Calculations on CaReBr$_6$ (calcium rhenium bromide) (#148) with r2SCAN+rVV10 yield a m$_e$* in the ab plane of 3.9 m₀ and an electron effective mass along c of 3.2 m₀. Calculations on RbBi2(SeO3)F5 (P21/c) with r2SCAN yield an effective mass of electrons along the crystallographic b axis of 1.1 m₀, an effective electron mass along a* of 1.6 m₀ and an electron effective mass along c of 2.2 m₀. Calculations on TlCu$_2$MnCl$_8$ (thallium copper manganese chloride) (#2) with r2SCAN+U+rVV10 yield an electron effective mass m$_e$* at 14° to [1$\bar{1}$0] of 1.6 m₀, an electron effective mass m$_e$* at 11° to [11$\bar{1}$] of 4.5 m₀ and an electron effective mass m$_e$* at 13° to [111] of 24 m₀. Calculations on Ba$_3$SrSb$_2$O$_9$ (#2) with r2SCAN yield a m$_e$* at 12° from c of 0.40 m₀, an electron effective mass m* along a direction tilted 8° from the reciprocal axis b* of 0.48 m₀ and an effective mass m$_n$* for electrons 16° away from the a axis of 0.49 m₀.